Crystal & Space group & Method & Calculated band gap [eV] \\
\hline
BaAlGeH & P3m1 & HSE06@PBE & 1.18 \\